Computed values

Al<sub>3</sub>Ti ALD (thermal, substrate: Al-terminated Al<sub>3</sub>Ti(110), pulse 1: TiBr<sub>4</sub>, pulse 2: AlH<sub>3</sub>(N(CH<sub>3</sub>)<sub>3</sub>)), doses: 10 Pa for 2 s then 100 Pa for 10 s, with 5 s purges by a mean-field microkinetic model on optB88-vdW//rev-vdW-DF2 (worse than guessing on published processes) (remark: this model missed its lab check; some by-products' volatility is assumed; saturation is unsure, as dense layers rebuild the surface; the cycles deposit an excess of the co-reactant's metal, off the film's composition, with solid AlN favoured; the amount may depend on the film's assumed reach; the co-reactant alone keeps depositing its own metal; not yet steady) -> net growth per cycle (GPC) of Ti at 300 °C 3.6 atoms/nm²